Simulation summary

crystal & symmetry & case & theory & remark & result \\
\hline
Pb4MgSe5 & #79 & - & DFT-PBEsol & - & harmonic mean of the directional hole effective masses 0.201 m_0 \\
ZrO2 (zirconia) & #12 & neutral vacant Zr site (VZr) (site 1 of 2), in the oxygen-rich limit, using a cell of 36 atoms & DFT-HSE06 & doubtful: two programs disagree under PBEsol & formation enthalpy 8.42 eV \\
Pt3Si & #12 & substitutional Au impurity at the Pt site (AuPt) (site 1 of 3), site fraction 1/24 & DFT-HSE06 & - & density of states N(E) averaged over approximately E_F ± 0.4 eV 0.205 states/eV per atom \\
ScHfCuGa & #216 & neutral antisite Sc on the Cu sublattice (ScCu), 32-atom simulation cell, with respect to the elemental phases & DFT-r2SCAN & - & formation enthalpy 0.76 eV \\
VMn5Ga4(110) surface & #123 & 8.0 Å thick film & DFT-r2SCAN & doubtful: it includes the strain energy of another functional's geometry & surface energy γ 1.11 J/m² \\
Au8Ag & #139 & - & PET-OMat-S (machine-learned potential) & without LO-TO splitting & ω_max(Γ) 130 cm^-1 \\
LaYTaNbO8 & #5 & - & DFT-HSE06 & doubtful & electron effective mass m* 3.13 m_0 \\
Zr2WVC4 & - & (11-20) film, about 8 Å thick, with Ta for the outermost Zr & HSE12s & - & calculated electronic band gap 0.00 eV \\
Ni3Cu & #12 & - & DFT-r2SCAN & - & lattice parameter a 8.214 Å; unit cell dimension b 2.469 Å; unit-cell edge length c 4.294 Å \\
ZrCuGa & #187 & - & SCAN+rVV10 & - & density of states N(E) averaged over approximately E_F ± 0.2 eV 0.280 states/eV per atom \\
CsSrSbBr6(11-20) surface & #149 & 11.4 Å thick film & vdW-DF2 & doubtful: the cells may differ in a second way, such as a distortion that only some of them made, so their differences needn't come from the stated change & electron affinity χ 4.32 eV \\
L12 CrPt3 & Pm-3m & (311) surface, 4.7 Å film & DFT-r2SCAN & - & magnetic moment 0.72 Bohr magnetons per atom \\